DFT results

α-cristobalite SiO2(101) with 4.9 Q³ silanols/nm², adsorbed product of the step O-H* + Ta(NMe2)5 → O-Ta(NMe2)4* + HNMe2, at a coverage of 0.61/nm² / r²SCAN on r²SCAN+rVV10 geometries (remark: the product may have lower forms) / shift of the vacuum level by the adsorbate (relative to the adsorbate-free surface): -0.78 eV